| compound | case | theory | remark | harmonic normal-mode frequency [cm⁻¹] |
|---|---|---|---|---|
| Q³ α-cristobalite SiO2(101) surface (4.9 SiOH nm⁻²) | band of the bend of OH bonded to Si (one mode per cell) at the reacting site before the step Hf-O-H* + SiH(NMe2)3 → Hf-O-SiH(NMe2)2* + HNMe2 (earlier: HfCl4 binds at O-H and loses Cl as HCl, then H2O replaces the grafted group's Cl with OH, releasing HCl (three times)), slab model with a cell area of 1.6 nm² | rev-vdW-DF2 | such values missed their lab check in r2SCAN+rVV10 | 1073 |